NaBeP (space group #187), (11-20) slab, 14.6 Å film
functional: mTASK
calculated Eg (direct): 2.313 eV

V7Co6, (10-11)-oriented film, about 8 Å thick, with Fe for the outermost Co
functional: GGA-PBEsol
remark: doubtful: the cells may differ in a second way, such as a distortion that only some of them made, so their differences needn't come from the stated change
magnetization M: 0.23 Bohr magnetons per atom

AgCu8 (space group #12)
functional: GFN1-xTB (tight binding)
V/N: 14.5 Å^3/atom

InSnGaTe3 (space group Fmm2)
functional: HISS
calculated band gap: 0.00 eV

SrMoNiP2 (space group #119), (100) slab, 3.9 Å film
functional: GGA-PBEsol
γ_surf: 1.42 J/m^2

ScRh6Ga5 (space group Cmmm), (010) surface, 19.2 Å film
functional: DFT-LDA
vacuum work function: 5.23 eV

SrTiF5 (space group #15), neutral native F interstitial (F_i), 28-atom cell, from the pure elements
functional: r²SCAN
ΔEf: -3.73 eV

Co4CuAl5 (space group #123), (101) slab, 11.1 Å film
functional: HSE
calculated band gap: 0.00 eV